Within DD-RSH-CAM, Pt substituting for Li (10-fold site) in Li4OBr2 (I4/mmm) (1 in 36) (remark: doubtful) is found to have a calculated largest eigenvalue gap in the neighborhood of the Fermi level of 3.861 eV.
Within GGA-PBEsol, a Sb_Bi center in BiLuO₃ (R3c) (25% Sb substitution) is found to have a calculated largest eigenvalue gap in the neighborhood of the Fermi level of 2.728 eV and a calculated energy of the lowest unoccupied state relative to the highest occupied state of 2.728 eV.
K₂RbP (Fm3̄m) was studied in r2SCAN+D3(BJ), where its calculated largest eigenvalue gap in the neighborhood of the Fermi level equals 1.676 eV and its calculated energy of the lowest unoccupied state relative to the highest occupied state equals 1.676 eV.
A neutral Cd vacancy in CdZn2Se2Te (P3m1) (24-atom cell) was studied in r2SCAN-L, where its calculated largest eigenvalue gap in the neighborhood of the Fermi level equals 1.225 eV and its calculated energy of the lowest unoccupied state relative to the highest occupied state equals 0.000 eV.